Calculated properties

Within ωB97M(2) with measured sublimation enthalpies, the reaction Ru(CH2CHCHCH2)(CO)3(g) + 4 (CH3)2NNH2(g) → Ru(s) + 4 CH3NCH2(g) + 4 HCN(g) + 3 CO(g) + 7 H2(g) (remark: the same calculation in ωB97M-V missed its lab check) is found to have a ΔH(298 K) of reaction of 6.84 eV.

Within ωB97M(2) with measured sublimation enthalpies, the reaction 2 AlH3(N(CH3)3)(g) + MoI4(g) → Mo(s) + 2 AlHI2(g) + 2 N(CH3)3(g) + 2 H2(g) (remark: the same calculation in ωB97M-V missed its lab check) is found to have a ΔH(298 K) of reaction of -2.42 eV.

Within ωB97M-V with measured sublimation enthalpies, the reaction Ir(MeCp)(cod)(g) + 9/2 CH3CH(CH3)OH(g) → Ir(s) + 9/2 CH3C(CH3)O(g) + 7 C2H4(g) (cod: 1,5-cyclooctadiene) (remark: this method missed its lab check) is found to have a ΔH(298 K) of reaction of 4.64 eV.